DFT results

r2SCAN-L predicts that a C substitutional on N (C_N) (site 3 of 4) in rhombohedral Ga2Al3N4P [R3m, rhombohedral] (1 out of 12) has an electronic DOS in a window of about ±0.4 eV centered on the Fermi energy of 0.045 states/eV per atom.
MS-B86bl gives In substituting for Si in PtPdSi [P4/nmm] (1 in 8) an electronic DOS in a window of about ±0.4 eV centered on the Fermi energy of 0.148 states/eV per atom.
r2SCAN meta-GGA predicts that a Pb substitutional on Hf (Pb_Hf) in rhombohedral HfTa2NbC4 [R3m, rhombohedral] (1 out of 4) has an electronic DOS in a window of about ±0.4 eV centered on the Fermi energy of 0.311 states/eV per atom.
DFT (PBEsol) gives a neutral Cu-on-Al antisite (site 5 of 5) in Ag2Cu5Al5 [P3m1] (48-atom cell) an electronic DOS in a window of about ±0.4 eV centered on the Fermi energy of 0.322 states/eV per atom.
DFT (PBEsol) gives rhombohedral BaMg2Ag4Zn [R-3m, rhombohedral] an electronic DOS in a window of about ±0.4 eV centered on the Fermi energy of 0.429 states/eV per atom.
DFT (PBEsol) gives a neutral In vacancy (next to 1 N and 3 P) in In4Al2N3P3 [Cm] (36-atom cell) an electronic DOS in a window of about ±0.4 eV centered on the Fermi energy of 0.130 states/eV per atom.
r2SCAN meta-GGA predicts that a neutral Ta monovacancy (V_Ta) (site 2 of 2) in monoclinic Zr3Ta2Ti3Si8 [Pm, monoclinic] (calculated in a cell of 32 atoms) has an electronic DOS in a window of about ±0.4 eV centered on the Fermi energy of 0.395 states/eV per atom.
DFT-LDA predicts that a neutral Ag-on-Pd antisite (Ag_Pd) in hexagonal PdAg3 [P63/mmc, hexagonal] (calculated in a cell of 24 atoms) has an electronic DOS in a window of about ±0.4 eV centered on the Fermi energy of 0.260 states/eV per atom.
SOGGA predicts that a Hg substitutional on Ga (Hg_Ga) in tetragonal LaYGa2 [P4/mmm, tetragonal] (1 out of 16) has an electronic DOS in a window of about ±0.4 eV centered on the Fermi energy of 0.589 states/eV per atom.
AM05 predicts that a neutral Ag vacancy (site 3 of 3) in Ag5Al [Cmmm] (36-atom cell) has an electronic DOS in a window of about ±0.4 eV centered on the Fermi energy of 0.300 states/eV per atom.
HSE06 hybrid DFT predicts that a Hf substitutional on Ca (Hf_Ca) in tetragonal CaPd4Bi2 [P42/mnm, tetragonal] (1 out of 4) has an electronic DOS in a window of about ±0.4 eV centered on the Fermi energy of 0.400 states/eV per atom.
DFT (PBEsol) predicts that a neutral Sc monovacancy (V_Sc) in tetragonal MgScCo4B4 [P4/mmm, tetragonal] (calculated in a cell of 40 atoms) has an electronic DOS in a window of about ±0.4 eV centered on the Fermi energy of 0.418 states/eV per atom.
N12 gives a neutral Pd vacancy in CaY2Pd [P4/mmm] (32-atom cell) an electronic DOS in a window of about ±0.4 eV centered on the Fermi energy of 1.204 states/eV per atom.
r2SCAN meta-GGA predicts that a Sn substitutional on Al (Sn_Al) in Nb2AlC MAX phase [P63/mmc, hexagonal] (Sn doping level: 5.56%) has an electronic DOS in a window of about ±0.4 eV centered on the Fermi energy of 0.345 states/eV per atom.
r2SCAN meta-GGA predicts that a Ni substitutional on Pt (Ni_Pt) in orthorhombic TiTaPtAl3 [Amm2, orthorhombic] (1 out of 6) has an electronic DOS in a window of about ±0.4 eV centered on the Fermi energy of 0.460 states/eV per atom.
DFT-LDA predicts that a Sb substitutional on Te (Sb_Te) (site 1 of 2) in trigonal NbW3Se6Te2 [P3m1, trigonal] (1 out of 8) has an electronic DOS in a window of about ±0.4 eV centered on the Fermi energy of 0.371 states/eV per atom.